Simulation summary

Within r2SCAN, GaAl4N2Sb3 (R3m) is found to have a formation energy from the elements of -0.04 eV atom⁻¹.
Within SevenNet-0 (machine-learned potential), NbNi4 (I4/m) is found to have a formation energy from the elements of -0.26 eV atom⁻¹.
Within PET-OMat-S (machine-learned potential), TiCo6Ge6 (P6/mmm) is found to have a formation energy from the elements of -0.29 eV atom⁻¹.
Nb3Ir3Ge2Si (P-62m) was studied in optB88-vdW (remark: doubtful: it includes the strain energy of another functional's geometry), where its formation energy from the elements equals -0.47 eV atom⁻¹.
SrPb2Te3 (P-3m1) was studied in HSE06, where its formation energy from the elements equals -0.95 eV atom⁻¹.
CuTaF6 (C2/m) was studied in r2SCAN+rVV10, where its formation energy from the elements equals -2.90 eV atom⁻¹.
Within SevenNet-l3i5 (machine-learned potential), PdCoFe4 (P4/mmm) (remark: doubtful: it relaxed to a cell whose proportions differ from the given one's by over 8%) is found to have a formation energy from the elements of -0.20 eV atom⁻¹.
In2SeS (P-3m1) was studied in rev-vdW-DF2, where its formation energy from the elements equals -0.54 eV atom⁻¹.
Within WC, YPt5As (P4/mmm) (remark: doubtful: it includes the strain energy of another functional's geometry) is found to have a formation energy from the elements of -0.72 eV atom⁻¹.
Within MACE-MPA-0 (machine-learned potential), CsYS2 (P63/mmc) is found to have a formation energy from the elements of -1.85 eV atom⁻¹.
SrPtNi4 (P-6m2) was studied in PET-OMat-S (machine-learned potential), where its formation energy from the elements equals -0.14 eV atom⁻¹.
Within LDA, Cd3SbI3 (Pm) (remark: doubtful: it includes the strain energy of another functional's geometry) is found to have a formation energy from the elements of -0.51 eV atom⁻¹.
Within PET-MAD-S 1.6 (machine-learned potential), CaP2S4 (I4/m) is found to have a formation energy from the elements of -0.41 eV atom⁻¹.
Within PBEsol, MnBi2O6 (P-31m) is found to have a formation energy from the elements of -1.02 eV atom⁻¹.
Fe3Ni (P4/mmm) was studied in r2SCAN, where its formation energy from the elements equals -0.04 eV atom⁻¹.
Within PBEsol, CrSn2 (Fddd) is found to have a formation energy from the elements of 0.08 eV atom⁻¹.